First-principles data

Formula  Space group  Case  Theory  Result
ScCu2Si  Cmcm  (001) surface, 9.5 Å film  WC  work function Φ 3.7 eV
tetragonal Y2VAsO8  I-4m2, tetragonal  -  PET-OMAD-S (machine-learned potential)  speed of sound (shear waves, polycrystal) 3.431 km s⁻¹; Debye temperature derived from elastic moduli 484.6 K
rhombohedral intermetallic Sc4Ru2PdGa  R-3m, rhombohedral  -  BEEF-vdW  electronic density of states near the Fermi level (within about 0.4 eV) 0.543 states/eV per atom
tetragonal intermetallic LaScPd2  P4/mmm, tetragonal  neutral antisite palladium on the scandium sublattice, 32-atom host supercell  r²SCAN  electronic density of states near the Fermi level (within about 0.4 eV) 0.734 states/eV per atom